HSE06 gives the F_O defect in amorphous InGaZnO4 (at an O site originally bonded to In at 2.06 Å, Zn at 2.16 Å, In at 2.21 Å, In at 2.24 Å, Fermi level at the conduction band minimum, against ½F2 and ½O2) (remark: a learned potential made the glass; not checked against measurements; one site in one model; includes a lasting rearrangement of the glass) an energy of formation for charge state -1 of 1.77 eV. r2SCAN+rVV10//rev-vdW-DF2 gives CCC(C)O on Mo(110) (remark: the same calculation in rev-vdW-DF2 missed its lab check) a formation energy relative to CH4(g), H2O(g) and H2(g) of 4.85 eV. rev-vdW-DF2 predicts that AlH(CH3O) on Al-terminated Al3Ta(110) (remark: this method missed its lab check) has a ΔE_form (ref. Al(s), CH4(g), H2O(g), H2(g)) of -0.64 eV. rev-vdW-DF2 predicts that CH3CHC on Si-terminated Mo3Si(110) (remark: this method missed its lab check) has a reaction energy of formation from gaseous CH4 and gaseous H2 of 2.59 eV. r2SCAN gives oxygen vacancy near the a-Al2O3/a-In3GaZn2O8 interface (1.2 Å into the amorphous Al2O3 from interface 1, at a site bonded to 3 Al, Fermi level at the VBM of amorphous In3GaZn2O8, against O2 molecules) (remark: one site in one model; not converged with the cell's size; a lower structure may be missing; not checked against measurements) a formation energy for a defect charge of +2 of 0.34 eV. HSE06 gives one added water molecule (whole or as two hydroxyls) in amorphous In-Zn oxide (In:Zn = 1:5) (mean over sites beside voids, Fermi level at the conduction band minimum, against water vapour) (remark: a learned potential made the glass; not checked against measurements, and a related check on crystals missed; without dispersion) a formation energy (charge 0, as two hydroxyls) of -0.97 eV and a formation energy (charge 0, as a whole molecule) of -0.03 eV. RPBE//rev-vdW-DF2 predicts that Ti(CH3NCH2)(N(CH3)2) adsorbed on Si/Ti-terminated C54-TiSi2(131) (axes a < b < c) (remark: the same calculation in rev-vdW-DF2 missed its lab check) has a ΔE_form (ref. Ti(s), CH4(g), NH3(g), H2(g)) of 2.46 eV. HISS gives N on O's site in amorphous In-Ga oxide (In:Ga = 2:1) (at an O site originally bonded to In at 2.12 Å, In at 2.15 Å, In at 2.24 Å, In at 2.26 Å, Fermi level at the conduction band minimum, against ½N2 and ½O2) (remark: a learned potential made the glass; not checked against measurements, and a related check on crystals missed; one site in one model) an energy of formation for charge state +1 of 4.97 eV and an energy of formation for charge state -1 of 3.52 eV. RPBE//rev-vdW-DF2 gives Mo(CH3NCH2)(N(CH3)2) adsorbed on Si-terminated hexagonal MoSi2(10-11) (remark: the same calculation in rev-vdW-DF2 missed its lab check) a ΔE_form (ref. Mo(s), CH4(g), NH3(g), H2(g)) of 4.81 eV. RPBE//rev-vdW-DF2 gives Sc(MeCp) adsorbed on Al/Sc-terminated Al3Sc(111) (remark: the same calculation in rev-vdW-DF2 missed its lab check) a formation energy relative to Sc(s), CH4(g) and H2(g) of 5.36 eV. HSE06 gives O_i defect in amorphous In-Ga oxide, cation ratio In:Ga = 1:1 (at a site where it rests at charge 0 as a peroxide ion, with O bonded to Ga at 1.96 Å, Ga at 2.01 Å, and O bonded to Ga at 1.89 Å, Fermi level at the conduction band minimum, against ½O2) (remark: a learned potential made the glass; not checked against measurements, and a related check on crystals missed; one site in one model) an energy of formation for charge state 0 of 1.12 eV and an energy of formation for charge state -2 of -0.72 eV. HSE06 predicts that a peroxide defect (q = +2) formed by hole self-trapping in amorphous In-Zn oxide with In:Zn = 1:3 (on atoms within a few Å of an O site at the top of the valence band, originally bonded to Zn at 1.96 Å, Zn at 2.03 Å, In at 2.17 Å, In at 2.18 Å, Fermi level at the conduction band minimum, against the perfect film) (remark: a learned potential made the glass; not checked against measurements, and a related check on crystals missed; one site in one model) has an energy of formation for charge state +2 of 2.49 eV. RPBE//rev-vdW-DF2 gives Ti(C2H5)I3 on Al-terminated Al3Ti(110) (remark: the same calculation in rev-vdW-DF2 missed its lab check) a ΔE_form (ref. Ti(s), CH4(g), HI(g), H2(g)) of -2.45 eV. HSE06 (relaxed in HSE06) gives O_i defect in amorphous In-Ga oxide, cation ratio In:Ga = 1:2 (at a site where it rests at charge 0 as a peroxide ion, with O bonded to Ga at 1.90 Å, Ga at 1.97 Å, and O bonded to In at 2.15 Å, In at 2.26 Å, Fermi level at the conduction band minimum, against ½O2) (remark: a learned potential made the glass; not checked against measurements, and a related check on crystals missed; one site in one model) an energy of formation for charge state 0 of 1.13 eV, an energy of formation for charge state -1 of 0.16 eV and an energy of formation for charge state -2 of -1.45 eV. HISS predicts that oxygen interstitial near the heterointerface of an amorphous HfO2 film on amorphous InGaZn4O7 (3.3 Å into the amorphous InGaZn4O7 from interface 1, bonded to 1 O + 2 Zn at charge 0, bonded to 1 Hf + 3 Zn at charge -2, Fermi level at the VBM of amorphous InGaZn4O7, against O2 molecules) (remark: one site in one model; not checked against measurements) has a formation energy for a defect charge of 0 of 0.86 eV. HSE06 predicts that O interstitial in amorphous In-Ga-Zn-O (In:Ga:Zn = 2:1:3) (at a site where it rests at charge 0 as a peroxide ion, with O bonded to In at 2.15 Å, In at 2.27 Å, and O bonded to Zn at 1.93 Å, Zn at 2.07 Å, Fermi level at the conduction band minimum, against ½O2) (remark: a learned potential made the glass; not checked against measurements, and a related check on crystals missed; a single hole may be bound too weakly; one site in one model) has an energy of formation for charge state -1 of 0.52 eV.